First-principles data

α-cristobalite SiO2(101) with 4.9 single silanols per nm², band of the Hf-O stretch of OH bonded to Hf (mixed with the bend of OH bonded to Hf; the 2nd highest in wavenumber of 3 such; one mode per cell) at the reacting site before the step Hf-O-H* + GaMe3 → Hf-O-GaMe2* + CH4 (earlier: HfCl4 binds at O-H and loses Cl as HCl, then H2O replaces the grafted group's Cl with OH, releasing HCl (three times)), 1.6 nm² cell by r2SCAN+rVV10 => average length of the stretching bonds 1.987 Å, longitudinal interatomic force constant (Cartesian IFC) of the bond 17.2 eV/Å²
Si(110) covered with hydrogen except at the reacting site, band of the Si-Cl stretch of Cl bonded to Si (mixed with the motion of the slab's own bonds; 3 modes per cell) at the reacting site after the step SiH2Cl2(g) → SiH2Cl* + Cl* (at two bonded surface atoms (bare Si and bare Si)), 1.3 nm² surface cell by DFT (PBEsol) (remark: the product may have lower forms) => average length of the stretching bonds 2.077 Å